Computed values

Crystal	Case	Method	Remark	¹⁷O C_Q [MHz]
amorphous InGaZnO4 cooled from the melt at 3 K/ps	O atom (bonded to 2 Ga and 2 Zn; 3.45 Å from the defect) at interstitial H (charge -1; as a hydroxyl; nearest metals Ga at 2.6 Å, Ga at 2.6 Å, Zn at 3.1 Å, Zn at 3.1 Å and Zn at 3.2 Å)	LAK on r²SCAN geometries	such values missed their lab check; a learned potential made the glass; metals trap two of the electrons, and in HSE06 such forms are almost never as stable as charge +1; includes a lasting rearrangement of the glass	2.71